Task: estimate the r²SCAN-D4//ωB97X-D3(BJ) result for gaseous AlFCl (name: chlorofluoroaluminium).
Answer: adiabatic IE 8.34 eV

Q: What does ωB97M-V//ωB97X-D3(BJ) give for gaseous C5H7O (SMILES O=C1[CH]CCC1) (remark: not checked against measurements)?
A: The adiabatic ionization energy (rearranged cation) is 7.48 eV.

Task: estimate the B2GP-PLYP-D3(BJ)//ωB97X-D3(BJ) result for gaseous NH2Br (name: bromoamine) (remark: not checked against measurements).
Answer: adiabatic IE 9.32 eV, AEA (anion consists of loosely bound fragments) 1.58 eV and anion vertical detachment energy (anion consists of loosely bound fragments) 3.67 eV

Q: What does PBE0-D3(BJ)//ωB97X-D3(BJ) give for gaseous CF2I2 (name: difluorodiiodomethane) (remark: not checked against measurements)?
A: The adiabatic ionization energy (rearranged cation) is 9.32 eV, the vertical EA is 0.83 eV, the adiabatic electron affinity EA_ad is 1.81 eV and the anion vertical electron detachment energy (VEDE) is 2.76 eV.

Q: What does r²SCAN-D4//ωB97X-D3(BJ) give for gaseous CF3CO (name: trifluoroacetyl radical)?
A: The adiabatic IE is 8.73 eV.

Task: estimate the ωB97M-V//ωB97X-D3(BJ) result for gaseous AsEt2 (name: diethylarsenic).
Answer: adiabatic IE 7.35 eV

Q: What does r²SCAN-D4//ωB97X-D3(BJ) give for gaseous c-C4F8O (name: octafluorotetrahydrofuran)?
A: The adiabatic IE is 11.28 eV.

Q: What does PBE0-D3(BJ)//ωB97X-D3(BJ) give for gaseous ClO (name: chlorine monoxide)?
A: The adiabatic IE is 10.79 eV.

Task: estimate the ωB97M-V//ωB97X-D3(BJ) result for gaseous Ti(CH2SiMe3)Cl3 (name: trichloro(trimethylsilylmethyl)titanium) (remark: not checked against measurements; the ion is at best metastable).
Answer: adiabatic IE 9.21 eV

Q: What does ωB97M-V//ωB97X-D3(BJ) give for gaseous FeI2(CO) (name: carbonyldiiodoiron) (remark: not checked against measurements; spin-contaminated)?
A: The adiabatic ionization energy (rearranged cation) is 8.96 eV.

Task: estimate the ωB97M-V//ωB97X-D3(BJ) result for gaseous W(CF3)F4 (name: tetrafluoro(trifluoromethyl)tungsten) (remark: not checked against measurements).
Answer: adiabatic ionization energy (rearranged cation) 9.09 eV

Task: estimate the ωB97M-V//ωB97X-D3(BJ) result for gaseous RuI3 (name: ruthenium triiodide) (remark: not checked against measurements; a ground state's spin is unsure).
Answer: adiabatic IE 8.71 eV

Q: What does ωB97M-V//ωB97X-D3(BJ) give for gaseous GaH(NHMe) (name: hydrido(methylamido)gallium) (remark: not checked against measurements)?
A: The adiabatic IE is 6.63 eV.

Q: What does PBE0-D3(BJ)//ωB97X-D3(BJ) give for gaseous GaCl2(NC4H8) (name: dichloro(pyrrolidino)gallium) (remark: not checked against measurements)?
A: The adiabatic IE is 7.89 eV, the adiabatic electron affinity EA_ad is 1.23 eV and the anion vertical electron detachment energy (VEDE) is 2.31 eV.

Task: estimate the B2GP-PLYP-D3(BJ)//ωB97X-D3(BJ) result for gaseous GaMe2(NHMe) (name: dimethyl(methylamido)gallium) (remark: not checked against measurements).
Answer: adiabatic IE 7.89 eV

Task: estimate the ωB97M-V//ωB97X-D3(BJ) result for gaseous Zr(NHMe)3 (name: tris(methylamido)zirconium) (remark: not checked against measurements).
Answer: adiabatic IE 5.34 eV